Computed values

rVV10 predicts that a 2D form of tetragonal MnCoSe2 in P-4m2, #115 (thickness 1 layer) (remark: doubtful) has an average distance from each atom to its closest neighbor of 2.385 Å, a thickness between the outermost atoms of 2.936 Å and a cell length a of 3.760 Å.
GGA-PBEsol predicts that a (010)-cut slab of CaNiAl (roughly 8 angstroms thick, using the ordered phase's crystallographic axes, outermost nickel atoms replaced by cobalt) has an average distance from each atom to its closest neighbor of 2.535 Å, a thickness between the outermost atoms of 6.477 Å and a d_NN between a substituted site and the rest of the film of 2.308 Å.
HSE gives monoclinic Rb2TeO2F4(110) surface in C2/m, #12 (20.7 Å slab) an average distance from each atom to its closest neighbor of 2.123 Å, a film thickness t from the outermost nuclear positions of 18.91 Å and a minimum nearest-neighbour distance of 1.795 Å.
r²SCAN predicts that tetragonal BaSc2As2(101) surface in I4/mmm, #139 (8.3 Å slab) has an average distance from each atom to its closest neighbor of 2.822 Å, a film thickness t from the outermost nuclear positions of 6.964 Å and a minimum nearest-neighbour distance of 2.609 Å.
r²SCAN gives tetragonal ScV2Ga4(101) surface in I4/mmm, #139 (12.0 Å slab) an average distance from each atom to its closest neighbor of 2.569 Å, a film thickness t from the outermost nuclear positions of 10.57 Å and a minimum nearest-neighbour distance of 2.407 Å.
r²SCAN gives the (010) surface of BaPt2GeBi in P21/m (9.3 Å film) an average distance from each atom to its closest neighbor of 2.680 Å, a film thickness t from the outermost nuclear positions of 7.586 Å and a minimum nearest-neighbour distance of 2.414 Å.
r²SCAN gives the (110) surface of FeSi2 in Fm-3m (3.8 Å film) an average distance from each atom to its closest neighbor of 2.265 Å, a film thickness t from the outermost nuclear positions of 2.065 Å and a minimum nearest-neighbour distance of 2.265 Å.
r²SCAN predicts that trigonal KCrOsO6(11-20) surface in P312, #149 (7.6 Å slab) (remark: not the ground state) has an average distance from each atom to its closest neighbor of 1.898 Å, a film thickness t from the outermost nuclear positions of 8.001 Å and a minimum nearest-neighbour distance of 1.563 Å.